With DFT (r2SCAN), we obtain for sodium on the magnesium site adjacent to boron on the magnesium site in rock-salt MgO (charge -1, Cs symmetry, atom: the defect's Na, with 6 O and 1 B as neighbours) a largest principal self-force constant with all other atoms frozen of 12.9 eV/Å², a self-force constant along the middle principal axis with the rest of the lattice frozen of 10.6 eV/Å² and an on-site force constant along the softest direction (all other atoms fixed) of 8.62 eV/Å².
With DFT (r2SCAN), we obtain for a vacant nitrogen site adjacent to sulfur on the nitrogen site in alpha-GaN (charge 0, Cs symmetry, atom: the defect's S, with 4 Ga as neighbours) (remark: the structure may be metastable in r2SCAN) a largest principal self-force constant with all other atoms frozen of 15.2 eV/Å², a self-force constant along the middle principal axis with the rest of the lattice frozen of 14.6 eV/Å² and an on-site force constant along the softest direction (all other atoms fixed) of 12.8 eV/Å².